According to DD-RSH-CAM, the gold interstitial (Au_i) in monoclinic hafnium dioxide (remark: a lower state may be missing; spin-orbit coupling matters here, and is left out; the carriers may be the host's own; less sure for a partly filled d or f shell; this method missed its lab check) has a transition level above valence band (+1/-1) of 4.64 eV and a transition level below conduction band (+1/-1) of 2.15 eV.

At the HSE06 + a hydrogenic model with r²SCAN's band mass level, Al on Si's site in 3C-SiC (F-43m) (remark: not checked against measurements) shows a transition level above valence band (0/-1) of 0.18 eV and a transition level below conduction band (0/-1) of 2.05 eV. As measured, SiC (3C, F-43m) has a defect level above the valence band of 257 meV (for Al, acceptor, Si site, photoluminescence). As measured, SiC (β, F-43m) has a defect level above the valence band of 200 meV (for Al, acceptor).